According to PBEsol+DMFT, MnAlSi in P4/nmm has a largest lasting moment of a d shell in the paramagnet of 1.741 μB and a largest instantaneous moment of a d shell of 2.444 μB. At the PBEsol+DMFT level, Ru substituting for Ti in TiCu2Al in Fm-3m (1 in 8) shows a largest lasting moment of a d shell in the paramagnet of 0.291 μB and a largest instantaneous moment of a d shell of 1.666 μB. At the PBEsol+DMFT level, germanium-site aluminum in CoCr2Ge in F-43m (1/8 substitution) shows a largest lasting moment of a d shell in the paramagnet of 1.071 μB and a largest instantaneous moment of a d shell of 2.173 μB. At the PBEsol+DMFT level, TaPd in P4/nmm shows a largest lasting moment of a d shell in the paramagnet of 0.000 μB, a largest instantaneous moment of a d shell of 0.820 μB and a mass enhancement of the quasiparticles of 1.008. According to PBEsol+DMFT, Fe6Co2PdPtNi2 in Cm has a largest lasting moment of a d shell in the paramagnet of 2.322 μB and a largest instantaneous moment of a d shell of 2.643 μB. According to PBEsol+DMFT, Ru2MgBaO8 in I-4 has a largest lasting moment of a d shell in the paramagnet of 1.174 μB and a largest instantaneous moment of a d shell of 1.904 μB. At the PBEsol+DMFT level, Co2Mo in Cmcm shows a largest lasting moment of a d shell in the paramagnet of 0.266 μB, a largest instantaneous moment of a d shell of 1.758 μB and a mass enhancement of the quasiparticles of 1.481. According to PBEsol+DMFT, VW3S7Se in P3m1 has a largest lasting moment of a d shell in the paramagnet of 0.501 μB and a largest instantaneous moment of a d shell of 1.832 μB.